First-principles data

At the DFT (PBE) level, Au$_{4}$In$_{3}$Sn (Pmm2, No. 25) (-1.5% biaxial strain parallel to (010)) shows a lattice constant a of 3.778 Å, a lattice constant b of 4.435 Å, a lattice constant c of 10.49 Å, a density of 11.81 g/cm³, a mean distance to the nearest neighbour of 2.809 Å and a shortest distance from Sn to its first shell of neighbours of 2.824 Å.

According to DFT (PBE), Sn3Bi2 (Pn-3m) has a lattice constant a of 7.321 Å, a density of 6.551 g/cm³, a mean distance to the nearest neighbour of 3.170 Å, a shortest distance from Bi to its first shell of neighbours of 3.170 Å and a longest distance from Bi to its first shell of neighbours of 3.170 Å.

According to DFT (PBEsol), ordered Hf$_{0.5}$Zr$_{0.5}$N (P4/mmm, No. 123) (-0.8% biaxial strain parallel to (001)) has a lattice constant a of 3.173 Å, a lattice constant c of 4.535 Å, a density of 10.83 g/cm³, a mean distance to the nearest neighbour of 2.244 Å, a shortest distance from N to its first shell of neighbours of 2.244 Å and a longest distance from N to its first shell of neighbours of 2.267 Å.

At the DFT (PBE) level, GeSi$_{5}$ (Cmc2$_{1}$, No. 36) shows a lattice constant a of 3.883 Å, a lattice constant b of 10.83 Å, a lattice constant c of 12.82 Å, a density of 2.626 g/cm³ and a mean distance to the nearest neighbour of 2.368 Å.

At the DFT (PBE) level, CoCu2Al2 (R3m) shows a lattice constant a of 2.714 Å, a lattice constant c of 30.94 Å, a density of 6.059 g/cm³, a mean distance to the nearest neighbour of 2.510 Å, a shortest distance from Co to its first shell of neighbours of 2.438 Å and a longest distance from Co to its first shell of neighbours of 2.714 Å.

At the PBE+D3(BJ) level, In$_{8}$S$_{2}$Se$_{3}$Te$_{3}$ (P3m1, No. 156) (-2.4% [1$\bar{1}$00] uniaxial strain) shows a lattice constant a of 4.043 Å, a lattice constant c of 33.91 Å, a density of 5.459 g/cm³, a mean distance to the nearest neighbour of 2.690 Å, a shortest distance from S to its first shell of neighbours of 2.570 Å and a longest distance from S to its first shell of neighbours of 2.592 Å.

At the DFT (PBEsol) level, CN$_{3}$Nb$_{2}$Ti$_{2}$ (Pmmm, No. 47) (+1% [010] uniaxial strain) shows a lattice constant a of 3.051 Å, a lattice constant b of 4.356 Å, a lattice constant c of 6.127 Å, a density of 6.843 g/cm³, a mean distance to the nearest neighbour of 2.152 Å and a shortest distance from C to its first shell of neighbours of 2.133 Å.

At the PBE+U level, In$_{2}$MnO$_{9}$Ti$_{3}$ (C2/m, No. 12) shows a lattice constant a of 18.29 Å, a lattice constant b of 3.612 Å, a lattice constant c of 12.97 Å and a β of the conventional cell of 114.5 °.

At the DFT (PBEsol) level, Na2Zn2CSe (P4mm) (+1.2% uniaxial strain along [001]) shows a lattice constant a of 3.830 Å, a density of 4.248 g/cm³, a mean distance to the nearest neighbour of 2.448 Å, a shortest distance from Na to its first shell of neighbours of 2.807 Å and a mean transverse strain of -0.013 %.

At the DFT (PBEsol) level, Mg$_{6}$O$_{7}$Zn (C2/m, No. 12) (+0.5% biaxial strain parallel to (100)) shows a lattice constant a of 9.871 Å, a lattice constant b of 3.000 Å, a lattice constant c of 8.992 Å, a density of 4.052 g/cm³, a mean distance to the nearest neighbour of 2.108 Å and a shortest distance from Zn to its first shell of neighbours of 2.140 Å.

According to PBE+U, Co$_{5}$LiO$_{8}$ (Pmna, No. 53) has a lattice constant a of 5.683 Å, a lattice constant b of 5.714 Å and a lattice constant c of 8.123 Å.

At the DFT (PBEsol) level, BGa$_{2}$InN$_{4}$ (Cm, No. 8) (pressure: 5 GPa) shows a lattice constant a of 11.37 Å, a lattice constant b of 3.071 Å, a lattice constant c of 5.371 Å, a density of 6.325 g/cm³ and a mean distance to the nearest neighbour of 1.762 Å.

At the PBE+U level, LiO$_{6}$SrV$_{2}$ (Cmmm, No. 65) shows a lattice constant a of 7.557 Å, a lattice constant b of 7.639 Å and a lattice constant c of 3.852 Å.

According to DFT (PBEsol), Ga4P2SbAs (Cm) (+1.2% biaxial strain in the (001) plane) has a lattice constant a of 15.03 Å, a lattice constant b of 4.040 Å, a lattice constant c of 6.890 Å, a density of 4.848 g/cm³, a mean distance to the nearest neighbour of 2.419 Å and a shortest distance from P to its first shell of neighbours of 2.343 Å.

At the r2SCAN meta-GGA level, CoNi$_{2}$PtSi$_{4}$ (Pm, No. 6) (-1.2% biaxial strain parallel to (001)) shows a lattice constant a of 5.117 Å, a lattice constant b of 3.328 Å, a lattice constant c of 5.845 Å, a density of 8.070 g/cm³, a mean distance to the nearest neighbour of 2.286 Å and a shortest distance from Co to its first shell of neighbours of 2.276 Å.

According to DFT (PBEsol), niobium metal has a lattice constant a of 3.266 Å, a density of 8.857 g/cm³ and a mean distance to the nearest neighbour of 2.828 Å. When it is measured, a = 3.302 Å and the density is 8.5 g/cm³ (298 K).